Computed values

When BeMgSe2 [P-4m2] is calculated with LDA, the ΔEf is -0.96 eV per atom.
We ran r²SCAN on InLuZn [P6̄2m] and found that its ΔEf is -0.46 eV per atom.
We ran SOGGA on Pb2ZrNbO6 [R3m] and found that its ΔEf is -2.25 eV per atom.
When Cu₂Si [Immm] is calculated with vdW-DF-cx, the ΔEf is -0.04 eV per atom.
When Pt₂ZnCu₅ [I4/mmm] is calculated with HSE, the ΔEf is -0.30 eV per atom.
We ran HSE on Ba₂Au [P3̄m1] and found that its ΔEf is -0.50 eV per atom.
When TaTiC₂ [Pmmn] is calculated with HSE (remark: doubtful: it includes the strain energy of another functional's geometry), the ΔEf is -0.94 eV per atom.
When Bi₂In₂S₃O₃ [P1] is calculated with MACE-MPA-0 (machine-learned potential), the ΔEf is -0.89 eV per atom.
When MgZrRh [P4/nmm] is calculated with r2SCAN+SOC, the ΔEf is -0.56 eV per atom.
When PtS₆F₂ [C2/m] is calculated with r2SCAN+rVV10, the ΔEf is -0.54 eV per atom.
We ran GGA-PBEsol on Nb₂W₂CN [I4̄m2] and found that its ΔEf is -0.49 eV per atom.
When BaLa₂ZnTe₅ [I4/mcm] is calculated with r²SCAN, the ΔEf is -1.60 eV per atom.
When NbSbS [Immm] is calculated with GGA-PBEsol, the ΔEf is -0.44 eV per atom.
We ran HSE on SrAuAs [P6₃/mmc] (remark: doubtful: it includes the strain energy of another functional's geometry) and found that its ΔEf is -1.01 eV per atom.
When Rb2ZnGeS4 [I-42m] is calculated with HSE, the ΔEf is -0.97 eV per atom.
We ran TPSS on Cd₂PbS₂Te [Imm2] (remark: doubtful: it relaxed to a cell whose proportions differ from the given one's by over 8%) and found that its ΔEf is -0.45 eV per atom.
When Tl₂SCl₄IBr [I4mm] is calculated with HSE, the ΔEf is -0.46 eV per atom.
We ran r²SCAN on Li₃BiSe₃S [Cm] and found that its ΔEf is -0.82 eV per atom.
When InSnSb [P3m1] is calculated with SCAN+rVV10 (remark: doubtful: it includes the strain energy of another functional's geometry), the ΔEf is -0.02 eV per atom.
When Sc2ZrIn [P4/mmm] is calculated with GGA-PBEsol, the ΔEf is -0.28 eV per atom.
We ran HSE on BaPdTe₂ [I4̄m2] (remark: doubtful: it includes the strain energy of another functional's geometry) and found that its ΔEf is -1.15 eV per atom.
We ran r2SCAN+D3(BJ) on CaBePH [P3m1] (remark: doubtful: it includes the strain energy of another functional's geometry) and found that its ΔEf is -0.92 eV per atom.
We ran MS0 on Al₄PAs₂Sb [R3m] and found that its ΔEf is -0.54 eV per atom.
When LiLaTe2 [P3m1] is calculated with r²SCAN, the ΔEf is -1.61 eV per atom.